Sr₈In₂P in #12 by DFT-r2SCAN → EFG tensor eigenvalue V_zz for In -10.9 ×10²¹ V/m², electric field gradient asymmetry η at the indium nucleus 0.68, In NQCC (absolute value) 203 MHz, maximum indium nuclear quadrupole resonance (NQR) frequency 32.5 MHz, EFG tensor eigenvalue V_zz for P 2.29 ×10²¹ V/m², electric field gradient asymmetry η at the phosphorus nucleus 0.49
Na₂PdC₂ in #164, at a temperature of 300 K by DFT-r2SCAN → percentage contribution of four-phonon processes to the scattering of heat-carrying phonons 9, coherences' conductivity κ_C as a percentage of total lattice thermal conductivity 4
Ta₅Mo₄Au in #123, 197Au Mössbauer parameters by DFT-r2SCAN → Mössbauer quadrupole splitting of gold -1.44 mm/s, EFG tensor eigenvalue V_zz for Au -13.6 ×10²¹ V/m², electric field gradient asymmetry η at the gold nucleus 0.00
LaIrGa₂ in #11 by DFT-r2SCAN → Ir NQCC (absolute value) 432 MHz, maximum iridium nuclear quadrupole resonance (NQR) frequency 228 MHz
MgTiCo2 in P4/mmm by DFT-r2SCAN → Néel transition temperature 303 K, MFA critical temperature T_c 376 K, asymptotic Curie temperature 3.8 K, energy span of the magnon dispersion 391 meV, highest magnon speed 100 km s⁻¹, lowest magnon velocity 59 km s⁻¹
ScNiPt₂ in #123 by DFT-r2SCAN → EFG tensor eigenvalue V_zz for Pt 12.2 ×10²¹ V/m², electric field gradient asymmetry η at the platinum nucleus 0.98
ScPtCuAu in I-4m2 by DFT-r2SCAN → Au NQCC (absolute value) 151 MHz, maximum gold nuclear quadrupole resonance (NQR) frequency 75.4 MHz
NbAs(001)/ErAuSn(100) by r2SCAN+rVV10 → interfacial dipole energy 0.48 eV
ZrSi₂(010)/SiGe(110) by r2SCAN+rVV10 (remark: this method failed a lab check: work of separation) → work of interfacial separation 2.32 J m⁻²
Fe₂Co₂Al₇ in #12 by r2SCAN + SOC → MAE density 0.20 MJ/m³, MAE 0.046 meV per magnetic atom, anisotropy field 1.2 T, magnetic hardness parameter κ 1.23, theoretical (BH)_max 34 kJ/m³
V6AlP in Pm-3 by DFT-r2SCAN → Curie point T_c 11 K, magnon stiffness constant D 600 meV Å², exchange stiffness 2.9 pJ/m
Cu2MgSiSe2S2 in C2 by DFT-r2SCAN → rms atomic displacement of copper per Cartesian direction at 298 K 0.128 Å, rms atomic displacement of magnesium per Cartesian direction at 298 K 0.118 Å, rms atomic displacement of silicon per Cartesian direction at 298 K 0.087 Å, rms atomic displacement of selenium per Cartesian direction at 298 K 0.097 Å, rms atomic displacement of sulfur per Cartesian direction at 298 K 0.096 Å
MnFe₂ in #63 by DFT-r2SCAN → asymptotic Curie temperature 786 K
CaCoIrB₂ in #119, 193Ir Mössbauer parameters by DFT-r2SCAN → Mössbauer quadrupole splitting of iridium 5.39 mm/s, EFG tensor eigenvalue V_zz for Ir 35.0 ×10²¹ V/m², electric field gradient asymmetry η at the iridium nucleus 0.00
Ti₃VC₄ in #65 by DFT-r2SCAN → rms atomic displacement of titanium per Cartesian direction at 0 K 0.036 Å, rms atomic displacement of vanadium per Cartesian direction at 0 K 0.039 Å, rms atomic displacement of carbon per Cartesian direction at 0 K 0.050 Å
V₅Mn in #65 by r2SCAN + SOC → Mn orbital moment for magnetization along the b axis 0.009 Bohr magnetons, orbital contribution to the Mn magnetic moment with spins oriented along the c axis 0.009 Bohr magnetons
Co₃Ga₂Al in #123 by r2SCAN + SOC → MAE density -0.072 MJ/m³, MAE -0.010 meV per magnetic atom
Sr₃GeO in #62, hole-type charge carriers by HSE06 + SOC → maximum power factor per unit relaxation time (PF/τ) at 900 K 33 ×10¹⁰ W/(m K² s)
BaCr2P2 in I4/mmm by DFT-r2SCAN → CIELAB red-green coordinate a* -3
RhPt₂B in #8 by DFT-r2SCAN → electric field gradient asymmetry η at the rhodium nucleus 0.14
MnRh₂IrO₈ in #65 by r2SCAN+U → electric field gradient asymmetry η at the manganese nucleus 0.76, electric field gradient asymmetry η at the rhodium nucleus 0.31
As₁₀Te₃ in #166 by r2SCAN+rVV10 → lowest-energy plasmon 18.51 eV, width of the energy range where the principal components of Re ε differ in sign 0.00 eV
AgCu2Cl6 in P-1 by r2SCAN+rVV10 shifted to the HSE06 gap → 589 nm refractive index 2.76
LiMgPdSn-type VCoRuSi by DFT-r2SCAN → A_U 0.42
SiAs₄Te₇ in #164, hole-type charge carriers by HSE06 + SOC → Seebeck coefficient at 900 K and a carrier concentration of 1e+20 cm⁻³ 104 μV K⁻¹
Cu₃(P₂O₇)₂ in #2 by r2SCAN shifted to the HSE06 gap → 589 nm refractive index 1.75, α_dir(589 nm) 12 per μm
RbZn₂(BO₃)Br₂ in #155, at a temperature of 300 K by DFT-r2SCAN → phonon thermal conductivity in the a direction inside one 100 nm grain 1.2 W/(m K), b-axis lattice thermal conductivity of a single 100 nm grain 1.2 W/(m K), lattice thermal conductivity along the c axis within a single 100 nm grain 0.63 W/(m K)
InAs₀.₆₈₇₅Sb₀.₃₁₂₅/In₀.₀₆₂₅Al₀.₉₃₇₅Sb heterojunction grown on GaSb(001) by HSE06 + SOC → valence-band offset (InAs₀.₆₈₇₅Sb₀.₃₁₂₅ minus In₀.₀₆₂₅Al₀.₉₃₇₅Sb) 0.085 eV, computed E_g(InAs₀.₆₈₇₅Sb₀.₃₁₂₅) 0.097 eV
BaAl2O(BO3)2 in R32, holes by HSE06 + SOC (remark: The holes are so heavy that they may hop rather than move in bands, which the calculation assumes) → Seebeck coefficient at 600 K and a carrier concentration of 1e+18 cm⁻³ 836 μV K⁻¹, Seebeck coefficient at 600 K and a carrier concentration of 1e+19 cm⁻³ 637 μV K⁻¹, Seebeck coefficient at 600 K and a carrier concentration of 1e+20 cm⁻³ 438 μV K⁻¹, Seebeck coefficient at 600 K and a carrier concentration of 1e+21 cm⁻³ 238 μV K⁻¹
Sc₃AuCN in #164 by DFT-r2SCAN → bulk resistivity times mean free path along the axis where the product is largest 578 ×10⁻¹⁶ Ω m²
ScNiSi₃ in #65, hole-type charge carriers by r2SCAN + SOC (remark: The undoped crystal's own electrons and holes change the coefficient by 10 μV/K or more up to 10²¹ per cm³ at 300 K, up to 10²¹ at 600 K and up to 10²¹ at 900 K, and the second set's often at heavier doping and lower temperature too. Those values hang on the overlap, and on giving electrons and holes the same relaxation time) → Seebeck coefficient at 300 K and a carrier concentration of 1e+18 cm⁻³ 2 μV K⁻¹, Seebeck coefficient at 300 K and a carrier concentration of 1e+19 cm⁻³ 2 μV K⁻¹, Seebeck coefficient at 300 K and a carrier concentration of 1e+20 cm⁻³ 1 μV K⁻¹, Seebeck coefficient at 300 K and a carrier concentration of 1e+21 cm⁻³ 0 μV K⁻¹
Ca₂MgGaN in #123 by DFT-r2SCAN → electric field gradient asymmetry η at the calcium nucleus 0.20